DFT results

| Formula | Space group | System | Theory | Remark | Total spin magnetic moment of the cell [μB] | Maximum site-projected spin moment [μB] |
|---|---|---|---|---|---|---|
| TlMnAlF6 | P312 | neutral H interstitial, 27-atom cell | PBEsol+U | - | 14 | 4.692 |
| AlCoMn2 | #216 | Si substitutional on Co (SiCo), substitution level 1/8 | r²SCAN | doubtful: the moment doesn't fit the electron count, so bands are partly filled on this k-mesh | 68.46 | 3.857 |
| CuGaO6Ti2 | #146 | Mn substitutional on Cu (MnCu), substitution level 1/4 | GGA-PBEsol | - | 4 | 4.226 |
| orthorhombic SiS2 | Ibam | Sb substituting for Si, 1 in 12 | GAM | - | 0.999 | 0.213 |